Y₄AgS₂ (space group Cmcm) | DFT (r2SCAN) | modulus of rigidity (G) 40 GPa | modulus of elasticity in tension 102 GPa
Sc3O4Br (space group Pmmn) | DFT (r2SCAN) | modulus of rigidity (G) 28 GPa | modulus of elasticity in tension 70 GPa
PtSnO₄ (space group I4₁md) | DFT (r2SCAN) | modulus of rigidity (G) 86 GPa | modulus of elasticity in tension 230 GPa
Tm₃N₂ (space group P3̄m1) | r2SCAN+D4 | modulus of rigidity (G) 66 GPa | modulus of elasticity in tension 167 GPa
SrNi₄As₂ (space group R3̄m) | r2SCAN+rVV10 | modulus of rigidity (G) 34 GPa | modulus of elasticity in tension 94 GPa
sodium triniobate (NaNb₃O₈) (space group Ibam) | DFT (r2SCAN) | modulus of rigidity (G) 53 GPa | modulus of elasticity in tension 145 GPa
Cu₁₂Ga₃Ge (space group Pmm2) | DFT (r2SCAN) | modulus of rigidity (G) 51 GPa | modulus of elasticity in tension 137 GPa
HfSeI (space group Pmmn) | DFT (r2SCAN) | modulus of rigidity (G) 18 GPa | modulus of elasticity in tension 43 GPa
In₄SiO₈ (space group C2/m) | DFT (r2SCAN) | modulus of rigidity (G) 36 GPa | modulus of elasticity in tension 93 GPa
Li₂₄PtNb₇O₃₂ (space group R3m) | DFT (r2SCAN) | modulus of rigidity (G) 62 GPa | modulus of elasticity in tension 155 GPa
Sc₂Se₅O₁₃ (space group P1̄) | DFT (r2SCAN) | modulus of rigidity (G) 24 GPa | modulus of elasticity in tension 57 GPa
Zn₂AlO₂N (space group Cmc2₁) | DFT (r2SCAN) | modulus of rigidity (G) 67 GPa | modulus of elasticity in tension 177 GPa
ZrGe (space group Pnma) | r2SCAN+rVV10 | modulus of rigidity (G) 78 GPa | modulus of elasticity in tension 197 GPa
Ca3Au2Bi2 (space group Cmmm) | DFT (r2SCAN) | modulus of rigidity (G) 18 GPa | modulus of elasticity in tension 49 GPa
Nd₅Te₆ (space group C2/m) | DFT (r2SCAN) | modulus of rigidity (G) 27 GPa | modulus of elasticity in tension 68 GPa
Ca2NiWO6 (space group P21/c) | DFT (r2SCAN) | modulus of rigidity (G) 79 GPa | modulus of elasticity in tension 204 GPa
Rh₇In (space group Fm3̄m) | DFT (r2SCAN) | modulus of rigidity (G) 126 GPa | modulus of elasticity in tension 324 GPa
LuYO₂F₂ (space group R3m) | DFT (r2SCAN) | modulus of rigidity (G) 71 GPa | modulus of elasticity in tension 184 GPa
Mg₃Se₂S (space group P3̄m1) | DFT (r2SCAN) | modulus of rigidity (G) 49 GPa | modulus of elasticity in tension 120 GPa
CoPt₃ (space group Pm3̄m) | DFT (r2SCAN) | modulus of rigidity (G) 96 GPa | modulus of elasticity in tension 255 GPa
holmium orthotantalate (HoTaO₄) (space group C2/c) | DFT (r2SCAN) | modulus of rigidity (G) 80 GPa | modulus of elasticity in tension 207 GPa
4H-niobium(IV) selenide | r2SCAN+rVV10 | modulus of rigidity (G) 26 GPa | modulus of elasticity in tension 66 GPa
PbS₃ (space group P2₁/m) | r2SCAN+rVV10 | modulus of rigidity (G) 12 GPa | modulus of elasticity in tension 29 GPa
Ag₆GeO₄(SeO₄) (space group I4₁/amd) | DFT (r2SCAN) | modulus of rigidity (G) 22 GPa | modulus of elasticity in tension 61 GPa
Ga₂Al₄O₉ (space group P3̄c1) | DFT (r2SCAN) | modulus of rigidity (G) 140 GPa | modulus of elasticity in tension 354 GPa
TaNb3Te8 (space group P-6m2) | r2SCAN+rVV10 | modulus of rigidity (G) 22 GPa | modulus of elasticity in tension 54 GPa
TiMoGaC (space group P3̄m1) | DFT (r2SCAN) | modulus of rigidity (G) 122 GPa | modulus of elasticity in tension 297 GPa
Ca₃LaPd₄ (space group Amm2) | DFT (r2SCAN) | modulus of rigidity (G) 23 GPa | modulus of elasticity in tension 62 GPa
BiSnO₂Br (space group I4mm) | r2SCAN+rVV10 | modulus of rigidity (G) 27 GPa | modulus of elasticity in tension 68 GPa
GdGa (space group Cmcm) | DFT (r2SCAN) | modulus of rigidity (G) 41 GPa | modulus of elasticity in tension 101 GPa
AgOF (space group Immm) | r2SCAN+rVV10 | modulus of rigidity (G) 15 GPa | modulus of elasticity in tension 41 GPa
Nb₂Ni₇ (space group C2/m) | DFT (r2SCAN) | modulus of rigidity (G) 92 GPa | modulus of elasticity in tension 243 GPa